{"compound": "Ru(0001) (clean surface)", "system": "N atom (bonded to 2 C and Ta) of intact adsorbed Ta(NtBu)(NEt2)3, 0.63 nm⁻² coverage", "method": "PBEsol ΔSCF on r2SCAN+rVV10 geometries", "remark": "its lab check passed, but had no case like this", "binding energy of the N 1s photoemission line (zero at the Fermi level, calibrated using one measured line) [eV]": 397.86}